Calculated properties

Task: estimate the r2SCAN+U result for Gd4MgMnCr2O12 (P-1) (remark: the magnetic order is undecided).
Answer: largest atomic moment 6.84 μB, magnetisation 1.30 T and lead of parallel spins over the best other order -9.6 meV per magnetic atom

Task: estimate the r2SCAN+U result for V2SiO4 (Pnma) (remark: the magnetic order is undecided).
Answer: largest atomic moment 2.27 μB, magnetisation 0.00 T and lead of parallel spins over the best other order -67 meV per magnetic atom

Q: What does r2SCAN+U give for SrMnSi2O6 (I4/m)?
A: The largest atomic moment is 4.10 μB, the magnetisation is 0.00 T and the lead of parallel spins over the best other order is -3.7 meV per magnetic atom.

Q: What does r²SCAN give for PdHfF6 (R-3)?
A: The largest atomic moment is 1.47 μB, the magnetisation is 0.00 T and the lead of parallel spins over the best other order is -6 meV per magnetic atom.

Q: What does HSE give for ZnNi3O4 (Pm-3m)?
A: The largest atomic moment is 1.68 μB, the magnetisation is 0.00 T and the lead of parallel spins over the best other order is -108 meV per magnetic atom.

Task: estimate the r2SCAN+rVV10 result for ZrV2S5 (P4/mmm).
Answer: largest atomic moment 1.52 μB, magnetisation 0.00 T, size of the spin polarisation at Fermi level 0.00 % and lead of parallel spins over the best other order -118 meV per magnetic atom

Q: What does r2SCAN+U give for Fe3GeO6 (Cm)?
A: The largest atomic moment is 3.95 μB, the magnetisation is 0.42 T and the lead of parallel spins over the best other order is -161 meV per magnetic atom.

Q: What does r²SCAN give for LaY2Fe4Rh2GeSi5 (Cmcm)?
A: The largest atomic moment is 2.71 μB, the magnetisation is 0.49 T, the size of the spin polarisation at Fermi level is 25 % and the lead of parallel spins over the best other order is 5.3 meV per magnetic atom.

Q: What does r2SCAN+rVV10 give for Ir2AsO5 (P21/c) (remark: the magnetic order is undecided)?
A: The largest atomic moment is 0.18 μB, the magnetisation is 0.03 T, the size of the spin polarisation at Fermi level is 15 % and the lead of parallel spins over the best other order is 0.0 meV per magnetic atom.

Task: estimate the r²SCAN result for Mn2Cu (Fddd).
Answer: largest atomic moment 3.67 μB, magnetisation 0.00 T, size of the spin polarisation at Fermi level 0.00 % and lead of parallel spins over the best other order -276 meV per magnetic atom

Q: What does r²SCAN give for CuMn2WN4 (I-4)?
A: The largest atomic moment is 3.62 μB, the magnetisation is 0.09 T, the size of the spin polarisation at Fermi level is 4 % and the lead of parallel spins over the best other order is -118 meV per magnetic atom.

Task: estimate the r²SCAN result for Hf3In2Ga (P6_3/mmc).
Answer: largest atomic moment 0.28 μB, magnetisation 0.13 T, size of the spin polarisation at Fermi level 11 % and lead of parallel spins over the best other order 39 meV per magnetic atom

Q: What does r²SCAN give for LiCo2Rh (Pm) (remark: the magnetic order is undecided)?
A: The largest atomic moment is 2.03 μB, the magnetisation is 0.99 T, the size of the spin polarisation at Fermi level is 51 % and the lead of parallel spins over the best other order is 0.0 meV per magnetic atom.

Q: What does r²SCAN give for TiV3N4 (Pm-3m)?
A: The largest atomic moment is 1.34 μB, the magnetisation is 0.00 T, the size of the spin polarisation at Fermi level is 0.00 % and the lead of parallel spins over the best other order is -181.6 meV per magnetic atom.

Task: estimate the r²SCAN result for CrHf3N5 (Cmcm).
Answer: largest atomic moment 2.38 μB, magnetisation 0.00 T and lead of parallel spins over the best other order -87 meV per magnetic atom

Q: What does r²SCAN give for V6MnSn (Pm-3)?
A: The largest atomic moment is 2.73 μB, the magnetisation is 0.03 T, the size of the spin polarisation at Fermi level is 1 % and the lead of parallel spins over the best other order is 116 meV per magnetic atom.

Task: estimate the r²SCAN result for dhcp FeH.
Answer: largest atomic moment 2.54 μB, magnetisation 2.20 T, size of the spin polarisation at Fermi level 66 % and lead of parallel spins over the best other order 38 meV per magnetic atom
In the lab, FeH (ε' (double hcp), P63/mmc) shows a saturation moment per atom of 1.1 μB (0 K, approximate, x about 1).

Q: What does r2SCAN+rVV10 give for Mn2Zn3Sb4 (R3m)?
A: The largest atomic moment is 3.89 μB, the magnetisation is 0.00 T, the size of the spin polarisation at Fermi level is 0.00 % and the lead of parallel spins over the best other order is -23 meV per magnetic atom.

Task: estimate the r2SCAN+U+rVV10 result for VSbO4Se (P1).
Answer: largest atomic moment 1.54 μB, magnetisation 0.00 T and lead of parallel spins over the best other order -4 meV per magnetic atom

Task: estimate the r²SCAN result for Mg2MnNi4Sn (I4/mmm).
Answer: largest atomic moment 3.89 μB, magnetisation 0.57 T, size of the spin polarisation at Fermi level 40 % and lead of parallel spins over the best other order 21.7 meV per magnetic atom

Task: estimate the r²SCAN result for Ti5Cr4 (P-3m1).
Answer: largest atomic moment 2.51 μB, magnetisation 0.00 T, size of the spin polarisation at Fermi level 0.00 % and lead of parallel spins over the best other order -73 meV per magnetic atom

Q: What does r2SCAN+rVV10 give for Mn2GeTaSe6 (Pnma)?
A: The largest atomic moment is 4.30 μB, the magnetisation is 0.00 T, the size of the spin polarisation at Fermi level is 0.00 % and the lead of parallel spins over the best other order is -49 meV per magnetic atom.

Q: What does r2SCAN+U+rVV10 give for MnRhO2(SeO3) (P1) (remark: the magnetic order is undecided)?
A: The largest atomic moment is 4.25 μB, the magnetisation is 0.09 T, the size of the spin polarisation at Fermi level is 25 % and the lead of parallel spins over the best other order is -11 meV per magnetic atom.

Task: estimate the r2SCAN+U result for CaMn8Fe15O32 (P-1).
Answer: largest atomic moment 4.17 μB, magnetisation 0.82 T, size of the spin polarisation at Fermi level 100 % and lead of parallel spins over the best other order -207 meV per magnetic atom